Computed values

| Formula | Symmetry | Theory | Electronic density of states at the Fermi level N(EF) [per eV per atom] |
|---|---|---|---|
| Hf4IrCu | Cmmm | r2SCAN | 0.44 |
| HfRh3Al2 | P4/mmm | r2SCAN | 0.34 |
| LaRh3 | R-3m | r2SCAN | 0.99 |
| YHf4N6 | Cmcm | r2SCAN | 0.095 |